[CHGNet 0.3.0 (machine-learned potential)] LaIr2P2 (space group No. 139), at p = 6 GPa (remark: doubtful: it relaxed to a cell whose proportions differ from the given one's by over 8%; without LO-TO splitting): highest optical phonon frequency at Γ = 343 cm-1
[DFT (r2SCAN)] Hf2RuN (space group No. 71) (remark: without LO-TO splitting): highest optical phonon frequency at Γ = 675 cm-1
[PET-OMAD-S (machine-learned potential)] PbCd3Se4 (space group No. 8) (remark: without LO-TO splitting): highest optical phonon frequency at Γ = 196 cm-1
[HISS] BeHgGeTe4 (space group No. 82) (remark: without LO-TO splitting): highest optical phonon frequency at Γ = 455 cm-1